First-principles data

Within r²SCAN+rVV10, C7H5BrO2 (C2/c) is found to have an avg. Bader vol. (C) of 9.8 Å³, an avg. Bader vol. (H) of 5.1 Å³, an avg. Bader vol. (O) of 15.9 Å³ and an avg. Bader vol. (Br) of 34.3 Å³.

Within r2SCAN meta-GGA, Sn4AuIr3Ba2 (P-4m2) is found to have a V_zz(Ba) of 2.97 ×10²¹ V/m², an EFG asymmetry parameter η at the Ba site of 0.37, a magnitude of the Ba quadrupole coupling constant of 17.0 MHz and a Ba NQR frequency ν_NQR (highest line) of 8.67 MHz.

SrVTeO6 (P312) was studied in r2SCAN meta-GGA, where its V_zz(Sr) equals -2.70 ×10²¹ V/m², its EFG asymmetry parameter η at the Sr site equals 0.04, its magnitude of the Sr quadrupole coupling constant equals 19.9 MHz, its Sr NQR frequency ν_NQR (highest line) equals 3.32 MHz, its V_zz(V) equals -9.86 ×10²¹ V/m² and its EFG asymmetry parameter η at the V site equals 0.21.

Within r2SCAN meta-GGA, AlZn2 (I4/mmm) is found to have a shear modulus μ of 22.9 GPa, a modulus of elasticity in tension of 63.3 GPa, a Poisson's ratio ν of 0.38, a ρ_calc of 5.81 g/cc, a bulk modulus of 88.6 GPa and a universal anisotropy factor A_U of 4.4.

CsZn4B3O9 (P2/c) was studied in r2SCAN meta-GGA, where its conduction-band effective mass equals 0.47 m_e.

Within r2SCAN meta-GGA, Mn2Te3 (P63/mcm) is found to have an imaginary part of the interband dielectric function at 0.5 eV of 72, an imaginary part of the interband dielectric function at 0.75 eV of 49, an imaginary part of the interband dielectric function at 1 eV of 31, an imaginary part of the interband dielectric function at 1.25 eV of 20, an imaginary part of the interband dielectric function at 1.5 eV of 14 and an imaginary part of the interband dielectric function at 2 eV of 8.6.

Within r²SCAN+U, La2CuFeO6 (P21/c) is found to have a La 5d orbital occupancy per atom of 1.1, an occupied La 5d band center relative to the valence band maximum of -3.22 eV, a La 4f orbital occupancy per atom of 0.2, an occupied La 4f band center relative to the valence band maximum of -2.35 eV, a Cu 3d orbital occupancy per atom of 9.0 and an occupied Cu 3d band center relative to the valence band maximum of -4.67 eV.

Hf9Re4B (P63/mmc) was studied in r2SCAN meta-GGA, where its formation enthalpy equals -0.38 eV atom⁻¹.

CaNb4O11 (P6322) was studied in r2SCAN meta-GGA, where its conduction-band effective mass equals 2.90 m_e.

MnV3Sb2P6O24 (P1) was studied in r²SCAN+U, where its effective density of states for holes at T = 300 K equals 8.1e+20 cm^-3, its energy separation to the next valence band of the same spin equals 0.01 eV and its energy offset to the valence-band maximum of the other spin channel equals 1.62 eV.

CsKRhCl6 (P312) was studied in HSE06 hybrid DFT, where its computed bandgap equals 1.59 eV.

Within r2SCAN meta-GGA, RuSc6Sb2 (P-62m) is found to have a density of electronic states at ε_F of 0.79 per eV per atom.

AlAu4Ba2Ge3 (P-4m2) was studied in r2SCAN meta-GGA, where its density of electronic states at ε_F equals 0.41 per eV per atom.

Pd9Fe2Sc (P4/mmm) was studied in r2SCAN meta-GGA, where its partial DOS of Sc 3d states at E_F per eV and Sc atom equals 0.24, its partial DOS of Fe 3d states at E_F per eV and Fe atom equals 0.32 and its partial DOS of Pd 4d states at E_F per eV and Pd atom equals 0.45.

Within r²SCAN+rVV10, CrNb2S6 (C2/m) is found to have a single-crystal elastic constant C44 of 37.6 GPa, a single-crystal elastic constant C55 of 36.0 GPa, a single-crystal elastic constant C66 of 27.4 GPa, a single-crystal elastic constant C15 of 13.7 GPa, a single-crystal elastic constant C25 of 8.0 GPa and a single-crystal elastic constant C35 of 27.9 GPa.

Within r2SCAN meta-GGA, NaCs2PO4 (P21/m) is found to have a shortest P–O distance of 1.55 Å, a shortest Na–O distance of 2.31 Å and a shortest Cs–O distance of 3.01 Å.

Within r2SCAN meta-GGA, InPt9Sc2 (P4/mmm) is found to have an imaginary part of the interband dielectric function at 0.5 eV of 44, an imaginary part of the interband dielectric function at 0.75 eV of 39, an imaginary part of the interband dielectric function at 1 eV of 33, an imaginary part of the interband dielectric function at 1.25 eV of 29, an imaginary part of the interband dielectric function at 1.5 eV of 23 and an imaginary part of the interband dielectric function at 2 eV of 36.

KO4H4F (Pbca) was studied in r2SCAN meta-GGA, where its V/N equals 10.0 Å^3/atom.

Within HSE06 hybrid DFT, GaAl2B28 (P1) is found to have a computed E_g (with SOC) of 0.12 eV.

NaTi2P4O14 (P1) was studied in r²SCAN+U, where its conduction-band effective mass equals 7.40 m_e.

InTiCu2 (P63/mmc) was studied in r2SCAN meta-GGA, where its Re(ε) at 633 nm equals 5.5 and its Im(ε) at 633 nm equals 19.

γ-Cu3SbS3 was studied in r2SCAN meta-GGA, where its V_zz(Sb) equals -24.9 ×10²¹ V/m², its EFG asymmetry parameter η at the Sb site equals 0.08, its magnitude of the Sb quadrupole coupling constant equals 327 MHz and its Sb NQR frequency ν_NQR (highest line) equals 97.9 MHz.

Within HSE06 hybrid DFT, Tl3Sm3NpS8 (R-3m) (remark: 4f levels left out) is found to have a computed bandgap of 1.78 eV.

Ni6MgP4 (P-6m2) was studied in r2SCAN meta-GGA, where its bulk modulus B_0 equals 181 GPa.

Mg2CoN2 (C2/m) was studied in r2SCAN meta-GGA, where its a-axis electron effective mass equals 1.6 m_e, its electron effective mass along the b axis equals 3.5 m_e and its effective mass of electrons along the ab-plane normal equals 6.9 m_e.

Within r²SCAN+rVV10, CuAg2RbTe2 (C2/m) is found to have an energy above the hull (EAH) of 18 meV atom⁻¹, a cohesion energy of 3.14 eV atom⁻¹, a ρ_calc of 6.37 g/cc and an E_form (SOC) of -0.417 eV atom⁻¹.

Within r2SCAN meta-GGA, GaZn11Y (C2/m) is found to have a lightness (L*) of 87, a CIE a* of -2, a CIELAB b* (+ yellow, − blue) of -2 and a C* of 2.

Rh6Y2P (Fm-3m) was studied in r2SCAN meta-GGA, where its V_zz(Y) equals 0.00 ×10²¹ V/m², its V_zz(Rh) equals -1.59 ×10²¹ V/m², its EFG asymmetry parameter η at the Rh site equals 0.00 and its V_zz(P) equals 0.00 ×10²¹ V/m².

Within HSE06 hybrid DFT, AcAlMoO6 (P312) is found to have a computed bandgap of 3.52 eV.

Within r2SCAN meta-GGA, ScPt2Zn4 (P42/mnm) is found to have a density of electronic states at ε_F of 0.38 per eV per atom.

Within r²SCAN+rVV10, LaYBi (I4/mmm) is found to have an imaginary part of the interband dielectric function at 0.5 eV of 52, an imaginary part of the interband dielectric function at 0.75 eV of 26, an imaginary part of the interband dielectric function at 1 eV of 24, an imaginary part of the interband dielectric function at 1.25 eV of 16, an imaginary part of the interband dielectric function at 1.5 eV of 12 and an imaginary part of the interband dielectric function at 2 eV of 13.

Within r²SCAN+rVV10, C8H14O4 (P21/c) is found to have an electron effective mass along the b axis of 3.7 m_e, an electron effective mass along a direction 8° from [001] of 7.8 m_e and a CB effective mass m_e* at 8° from the a* direction of 14 m_e.